DFT results

a-Hf₀.₅Lu₀.₅Ox by r2SCAN+rVV10 (remark: a learned potential made the glass) → electronic dielectric constant 4.07, static dielectric constant 16.7
a-Ga–As–Se (17 at.% Ga, 50 at.% As and 33 at.% Se) by r2SCAN+rVV10 (remark: a learned potential made the glass) → harmonic heat capacity (500 K) 0.324 J/(g K), harmonic heat capacity (600 K) 0.326 J/(g K)
amorphous Ta55Hf27Zr10Nb8 oxide by r2SCAN+rVV10 (remark: a learned potential made the glass) → mean Born charge (Hf) 5.26 e, mean Born charge (Nb) 6.35 e, mean Born charge (O) -2.46 e, mean Born charge (Ta) 5.91 e, mean Born charge (Zr) 5.36 e
a-Ge–S (45 at.% Ge and 55 at.% S) by r2SCAN+rVV10 (remark: a learned potential made the glass) → density 3.41 g/cm³
a-Ta₀.₅₂Lu₀.₂₉Al₀.₁₉Ox by r2SCAN+rVV10 (remark: a learned potential made the glass) → density 7.502 g/cm³, Young's modulus 101.703 GPa, mean coordination of the cations 5.663, mean bond length 2.036 Å, formation energy -3.258 eV/atom
amorphous Si59B41 oxide by r2SCAN+rVV10 (remark: a learned potential made the glass; the cells have voids) → harmonic heat capacity (100 K) 0.291 J/(g K), harmonic heat capacity (150 K) 0.439 J/(g K), harmonic heat capacity (200 K) 0.569 J/(g K), harmonic heat capacity (250 K) 0.682 J/(g K), harmonic heat capacity (300 K) 0.780 J/(g K), harmonic heat capacity (400 K) 0.936 J/(g K)
cobalt-boron amorphous alloy (80 at.% Co and 20 at.% B) by r2SCAN (remark: a learned potential made the glass) → harmonic heat capacity (500 K) 0.477 J/(g K), harmonic heat capacity (600 K) 0.485 J/(g K)
a-Ge–Si–Se (29 at.% Ge, 18 at.% Si and 53 at.% Se) by r2SCAN+rVV10 (remark: a learned potential made the glass; this method failed its lab check; its conductivities tend to be low) → Allen-Feldman thermal conductivity (100 K) 0.149 W/(m K), Allen-Feldman thermal conductivity (150 K) 0.161 W/(m K), Allen-Feldman thermal conductivity (200 K) 0.166 W/(m K), Allen-Feldman thermal conductivity (250 K) 0.169 W/(m K), Allen-Feldman thermal conductivity (400 K) 0.173 W/(m K), Allen-Feldman thermal conductivity (500 K) 0.174 W/(m K)